Formula  Case  Functional  Remark  Infrared intensity gained (per cell, as that of one line of the same height) [km/mol]
Ru(0001), with a quarter layer of O in hcp hollows (2×2)  gain peak (mostly the C-H stretch of CH3 bonded to N; the 2nd highest in wavenumber of 3 such) in the infrared difference spectrum (after less before, reacting groups only, field normal to the surface, 20 cm-1 line width) of the step Hf(NMe2)4 → Hf(NMe2)3* + NMe2*, computational cell 1.0 nm² in area  r²SCAN+rVV10  not checked against measurements; the product may have lower forms  5.4
β-Si3N4(0001) with 6.0 NH2 and 6.0 NH per nm²  gain peak (mostly the bend of NH bonded to two Si) in the infrared difference spectrum (after less before, reacting groups only, field normal to the surface, 20 cm-1 line width) of the step N-H* + N-HfCl3* → (N)2HfCl2* + HCl (earlier: HfCl4 binds at N-H and loses Cl as HCl), 1.5 nm² cell  r²SCAN+rVV10  not checked against measurements; the product may have lower forms  5.5